rev-vdW-DF2 run on tetragonal Ni2ThGe2 [I4/mmm, #139], Pb_{Ge} center, under +0.75% of biaxial strain in the (001) plane (on the ordered crystal's own axes), 1 in 10 (remark: doubtful: it includes the strain energy of another functional's geometry) finished: energy of substitution = 1.56 eV
HSE06@PBE run on trigonal SnLi2N2 [P-3m1, #164], (10-11) surface, 5.0 Å film finished: calculated E_g^dir = 2.211 eV